Calculations on a (503)-oriented surface of alpha-N₂O₄ with r2SCAN+rVV10 yield a surface energy per unit area of 0.16 J/m^2.
With r2SCAN+rVV10, we obtain for the (132) surface of In2AlN3 (Imm2) a surface energy per unit area of 1.97 J/m^2.
With r²SCAN, we obtain for a (010)-oriented surface of orthorhombic Hg1 Mg2 S3 (Fdd2, orthorhombic) a surface energy per unit area of 0.47 J/m^2.
With r²SCAN, we obtain for the (11-20) surface of ZnAl4As4Se (R3m) a surface energy per unit area of 0.77 J/m^2.
Calculations on a (310)-oriented surface of antiperovskite Sc₃AlC with r2SCAN+rVV10 yield a surface energy per unit area of 2.06 J/m^2.
With r²SCAN, we obtain for a (201)-oriented surface of tetragonal Al4 Cu1 Pt1 (P4/mmm, tetragonal) a surface energy per unit area of 1.49 J/m^2.
Calculations on the (0001) surface of Nd5Se4 (R-3m) with r²SCAN yield a surface energy per unit area of 0.79 J/m^2.
With r²SCAN, we obtain for a (102)-oriented surface of tetragonal Be1 S2 Zn1 (I-42d, tetragonal) a surface energy per unit area of 0.60 J/m^2.
With r²SCAN, we obtain for a (102)-oriented surface of orthorhombic O3 Sc1 Y1 (Pnma, orthorhombic) a surface energy per unit area of 1.63 J/m^2.
Calculations on a (100)-oriented surface of monoclinic I4 Na1 Y1 (P2/m, monoclinic) with r²SCAN yield a surface energy per unit area of 0.02 J/m^2.
With r²SCAN, we obtain for the (14-50) surface of Bi6VO12 (R-3) (remark: perhaps lowered by a distortion) a surface energy per unit area of 0.23 J/m^2.
Calculations on a (10-12)-oriented surface of hexagonal epsilon-NbN with r²SCAN yield a surface energy per unit area of 1.75 J/m^2.